First-principles data

With r2SCAN, we obtain for Al4 Fe1 Os1 (I4_1/amd) a volume per atom of 13.2 Å³ per atom. Calculations on Hf1 O5 Ti1 Zn1 (Pmma) with r2SCAN yield a rigidity modulus of 61 GPa and a tensile modulus of 165 GPa.